bare cubic TaN(100), distorted, reaction RuCpEt(CO)2 → Ru(C5H5)(CO)2* + Et* (RuCpEt(CO)2 = dicarbonyl(cyclopentadienyl)(ethyl)ruthenium), 1.54 nm² surface unit cell by rev-vdW-DF2//r2SCAN+rVV10 (remark: not checked against measurements; a structure isn't fully relaxed; its electronic state is in doubt; the ideal slab's distortion is peculiar to this cell) → E(adsorbed products) − E(separated reactants), with the surface annealed -3.55 eV
amorphous TiO2 with 4.1 OH per nm², carrying the product of O-H* + MoOCl4 → O-MoOCl3* + HCl, reaction MoOCl3* + H2 → MoHOCl2* + HCl, 1.46 nm² cell by ωB97M-V//r2SCAN+rVV10 (remark: not checked against measurements; one patch of a glass that a learned potential made) → reaction energy to the adsorbed products, relative to the separated reactants 0.43 eV, reaction energy including product desorption, relative to the separated reactants 0.81 eV, energy required to desorb the gaseous product 0.37 eV
a-HfO2 surface covered with fluorine at 6.7 atoms/nm², reaction HfCp(NMe2)3 → Hf(C5H5)(NMe2)2* + NMe2* (HfCp(NMe2)3 = (cyclopentadienyl)tris(dimethylamido)hafnium), 1.19 nm² surface unit cell by rev-vdW-DF2//r2SCAN+rVV10 (remark: not checked against measurements; one patch of a glass that a learned potential made; the slab has a lower form) → E(adsorbed products) − E(separated reactants), with the surface annealed -1.97 eV
a-SiO2 slab with 4.1 surface OH per nm², reaction O-[C3H9Si]* + Co(iPr-amd)2 → O-Co(iPr-amd)* + [C3H9Si]iPr-amd (Co(iPr-amd)2 = bis(N,N'-diisopropylacetamidinato)cobalt) at a full inhibitor layer of (dimethylamino)trimethylsilane (bound by SiMe3(NMe2) + H* → SiC3H9* + C2H7N; 2.8 per nm²), 1.45 nm² surface unit cell by ωB97M-V//r2SCAN+rVV10 (remark: not checked against measurements; one patch of a glass that a learned potential made; the slab has a lower form) → reaction energy to the adsorbed products, relative to the separated reactants 1.09 eV
amorphous WO3 surface bearing 4.1 OH groups per square nanometer, a model of the native oxide on W metal, reaction O-H* + Hf(NMe2)4 → O-Hf(NMe2)3* + HNMe2 (Hf(NMe2)4 = tetrakis(dimethylamido)hafnium) at a full inhibitor layer of butylphosphonic acid (bound by BuPO3H2 + OH* → PC4H10O3* + H2O; 1.4 per nm²), less one molecule per cell,, 1.46 nm² surface unit cell by optB88-vdW//r2SCAN+rVV10 (remark: not checked against measurements; may be too low, as electrons probably enter the slab's coarsely sampled conduction band; one patch of a glass that a learned potential made) → reaction energy to the adsorbed products, relative to the separated reactants -2.63 eV, reaction energy including product desorption, relative to the separated reactants -1.94 eV
bare (0001) face of ruthenium, reaction C7H18NSi* → CH2* + C6H16NSi* at a full inhibitor layer of (diethylamino)trimethylsilane (bound by SiMe3(NEt2) → SiC7H18N* + ½ H2; 1.9 per nm²), 1.57 nm² surface unit cell by r2SCAN+rVV10 (remark: this method missed its lab check on layers' densities and losses; the products may lie far above their lowest places) → ΔE_rxn to the adsorbed products -0.22 eV
bare (110) face of molybdenum, reaction C2H5* + H2 → C2H6 + H* at a full inhibitor layer of iodoethane (bound by EtI → C2H5* + I*; 2.6 per nm²), 1.54 nm² surface unit cell by rev-vdW-DF2//r2SCAN+rVV10 (remark: r2SCAN+rVV10 missed its lab check on layers' densities and losses) → reaction energy to the adsorbed products, relative to the separated reactants -0.77 eV, reaction energy including product desorption, relative to the separated reactants -0.50 eV, energy required to desorb the gaseous product 0.28 eV
disordered RuO2 layer on Ru(0001), with 3.8 OH per nm² (a model of ruthenium's native oxide), reaction O-H* + Zr(NMe2)4 → O-Zr(NMe2)3* + HNMe2 (Zr(NMe2)4 = tetrakis(dimethylamido)zirconium), 1.57 nm² surface unit cell by rev-vdW-DF2//r2SCAN+rVV10 (remark: not checked against measurements; its electronic state is in doubt; one patch of a glass that a learned potential made) → reaction energy to the adsorbed products, relative to the separated reactants -3.35 eV, reaction energy including product desorption, relative to the separated reactants -2.11 eV, ΔEr for non-interacting reactants going to non-interacting products, with the surface annealed -2.18 eV, energy required to desorb the gaseous product 1.24 eV
hydrogen-passivated Si0.5Ge0.5(100)-(2×1) surface with a single H on every dimer atom, reaction PH2(tBu) → PH(tBu)* + H* (PH2(tBu) = (tert-butyl)phosphine), 1.22 nm² surface unit cell by HSE06-D3(BJ)//r2SCAN+rVV10 (remark: not checked against measurements; one random arrangement of the alloy) → reaction energy to the adsorbed products, relative to the separated reactants -0.58 eV
hydroxylated hexagonal La2O3(0001) (10.0 OH/nm²), reaction O-H* + HfCp(NMe2)3 → O-Hf(C5H5)(NMe2)2* + HNMe2 (HfCp(NMe2)3 = (cyclopentadienyl)tris(dimethylamido)hafnium), 1.20 nm² surface unit cell by ωB97M-V//r2SCAN+rVV10 (remark: not checked against measurements; the slab has a lower form; the surface has many forms, and lower ones may exist) → reaction energy to the adsorbed products, relative to the separated reactants -1.94 eV, reaction energy including product desorption, relative to the separated reactants -1.79 eV, energy required to desorb the gaseous product 0.15 eV
bare Co(0001), reaction Ru(chd)(CO)3 → Ru(CO)3* + chd* (Ru(chd)(CO)3 = tricarbonyl(1,3-cyclohexadiene)ruthenium), 0.84 nm² cell by r2SCAN+rVV10 (remark: not checked against measurements) → E(adsorbed products) − E(separated reactants), with the surface annealed -2.90 eV
bare W(110), reaction WF6 → WF5* + F* at a full inhibitor layer of aniline (bound by aniline → C6H6N* + ½ H2; 2.7 per nm²), 1.48 nm² cell by optB88-vdW//r2SCAN+rVV10 (remark: not checked against measurements; the inhibitors move aside, over an unknown barrier) → reaction energy to the adsorbed products, relative to the separated reactants -0.90 eV
bare TiN(100), reaction SiMe2(C2H4CF3)(NMe2) → SiMe2(C2H4CF3)* + NMe2* (SiMe2(C2H4CF3)(NMe2) = (dimethylamino)dimethyl(3,3,3-trifluoropropyl)silane), 1.16 nm² cell by rev-vdW-DF2//r2SCAN+rVV10 (remark: not checked against measurements) → reaction energy to the adsorbed products, relative to the separated reactants -0.32 eV
amorphous Si3N4 surface with 4.3 NH2 nm⁻² and 4.3 NH nm⁻², reaction [C2H4S2]H* + Hf(NMe2)4 → [C2H4S2]Hf(NMe2)3* + HNMe2 (Hf(NMe2)4 = tetrakis(dimethylamido)hafnium) at a full inhibitor layer of 1,2-ethanedithiol (bound by ethanedithiol + NH2* → C2H5S2* + NH3; 3.4 per nm²), 1.16 nm² surface unit cell by r2SCAN+rVV10 (remark: not checked against measurements; its edge-sharing tetrahedra may be unusually reactive; one patch of a glass that a learned potential made; the reference layer relaxed to a lower form; the slab has a lower form) → reaction energy to the adsorbed products, relative to the separated reactants -1.90 eV, reaction energy including product desorption, relative to the separated reactants -1.11 eV
hydroxylated (-111) surface of monoclinic ZrO2, with 4.5 bridging OH groups per nm², reaction O-H* + Zr(NMe2)4 → O-Zr(NMe2)3* + HNMe2 (Zr(NMe2)4 = tetrakis(dimethylamido)zirconium) at a full inhibitor layer of butanethiol (bound by BuSH + OH* → C4H9S* + H2O; 3.0 per nm²), 1.33 nm² surface unit cell by rev-vdW-DF2//r2SCAN+rVV10 (remark: not checked against measurements; other bonds change too) → reaction energy to the adsorbed products, relative to the separated reactants -0.59 eV, reaction energy including product desorption, relative to the separated reactants -1.12 eV
wurtzite ZnO(0001) surface hydroxylated with 5.6 OH/nm² at bridging sites, reaction [C6H6N]* + Hf(NMe2)4 → NMe2* + [C6H6N]Hf(NMe2)3 (Hf(NMe2)4 = tetrakis(dimethylamido)hafnium) at a full inhibitor layer of aniline (bound by aniline + OH* → C6H6N* + H2O; 4.9 per nm²), less one molecule per cell,, 1.44 nm² surface unit cell by HSE06-D3(BJ)//r2SCAN+rVV10 (remark: not checked against measurements; a surface atom is drawn up, over an unknown barrier; other bonds change too; the polar slab has an unscreened field) → reaction energy including product desorption, relative to the separated reactants 3.22 eV
OH-terminated wz-CoO(0001), 5.7 bridge-bonded OH per nm², a model for cobalt's native oxide, reaction MoO2Cl2 → MoO2Cl* + Cl* at a full inhibitor layer of acetylacetone (enol) (bound by Hacac + OH* → C5H7O2* + H2O; 2.8 per nm²), 1.40 nm² surface unit cell by rev-vdW-DF2//r2SCAN+rVV10 (remark: not checked against measurements; this method nearly closes the oxide's gap) → reaction energy to the adsorbed products, relative to the separated reactants -1.93 eV
NiAl (110), bare, reaction MoO2Cl2 → MoO2Cl* + Cl* at a full inhibitor layer of butanethiol (bound by BuSH → C4H9S* + ½ H2; 6.5 per nm²), 0.92 nm² surface unit cell by optB88-vdW//r2SCAN+rVV10 (remark: not checked against measurements; a product has no bond to the surface, and might desorb; includes a rearrangement of the surface; the inhibitors move aside, over an unknown barrier) → reaction energy to the adsorbed products, relative to the separated reactants -1.02 eV
bare (111) face of copper, reaction Ru(acac)2(CO)2 → C12H13O6Ru* + H* (by C-H scission; Ru(acac)2(CO)2 = bis(acetylacetonato)dicarbonylruthenium), 1.48 nm² surface unit cell by r2SCAN+rVV10 (remark: not checked against measurements) → E(adsorbed products) − E(separated reactants), with the surface annealed -1.16 eV
amorphous MoO3 with 4.1 × 10¹⁴ OH/cm² (model of Mo native oxide), reaction O-H* + Ru(cymene)(chd) → O-Ru(chd)(cymene·H)* (Ru(cymene)(chd) = (1,3-cyclohexadiene)(p-cymene)ruthenium), 1.46 nm² surface unit cell by rev-vdW-DF2//r2SCAN+rVV10 (remark: not checked against measurements; a structure isn't fully relaxed; one patch of a glass that a learned potential made) → E(adsorbed products) − E(separated reactants), with the surface annealed -0.77 eV
bare Pt(111), reaction HfCp(NMe2)3 → C11H22HfN3* + H* (by C-H scission; HfCp(NMe2)3 = (cyclopentadienyl)tris(dimethylamido)hafnium), 1.07 nm² cell by r2SCAN+rVV10 (remark: not checked against measurements; its electronic state is in doubt) → E(adsorbed products) − E(separated reactants), with the surface annealed -3.73 eV
rutile SnO2(110) with 4.7 nm⁻² terminal OH and 4.7 nm⁻² bridging OH, reaction O-H* + HfCl4 → O-HfCl3* + HCl at a full inhibitor layer of (dimethylamino)trimethylsilane (bound by SiMe3(NMe2) + H* → SiC3H9* + C2H7N; 2.3 per nm²), 1.29 nm² surface unit cell by rev-vdW-DF2//r2SCAN+rVV10 (remark: not checked against measurements; sensitive to the slab's thickness) → reaction energy including product desorption, relative to the separated reactants 0.56 eV